Crystal	System	Functional	Remark	Common logarithm of the rate coefficient in s⁻¹ for reaction from the adsorbed state at T = 300 °C	Common logarithm of the rate coefficient in s⁻¹ for reaction from the adsorbed state at T = 400 °C
α-cristobalite SiO2(101) slab with 4.9 single Si–OH groups per square nanometer of surface	reaction O-SnMe3* + NH3 → O-SnMe2(NH2)* + CH4 (co-reactant's ligand exchange; following O-H* + SnMe4 → O-SnMe3* + CH4; the grafted Sn is bonded to one O of the surface), 1.63 nm² supercell	transition-state theory on HSE06-D3(BJ)//r2SCAN+rVV10 with a ωB97M-V cluster correction	r2SCAN+rVV10 missed its lab check on barriers; a higher saddle may lie on the way	-3.3	-1.1